Crystal	Space group	System	Theory	Result
La₃Mg₃Ni₂	C2/m	-	r2SCAN meta-GGA	incompressibility 46 GPa
BiScO3	R3c	-	HSE06 hybrid DFT	calculated band-gap energy 4.46 eV
double perovskite LiPr₂OsO₆	-	-	r2SCAN meta-GGA	ρ_calc 7.75 g/cm^3; energy relative to the most stable decomposition products -50 meV atom⁻¹
Rb2SrBe2H8	R-3m	-	r2SCAN meta-GGA	E_f -0.41 eV atom⁻¹
Nb₂CS MAX phase	-	-	r2SCAN meta-GGA	incompressibility 196 GPa
RbNaS	P4/nmm	-	HSE06 hybrid DFT	calculated min. direct gap 3.55 eV
Co₉Ge₄B₂	I4̄2m	(110) facet	r2SCAN meta-GGA	WF 4.84 eV
Mg₄ZrN₄	P1̄	-	HSE06 hybrid DFT	calculated min. direct gap 2.54 eV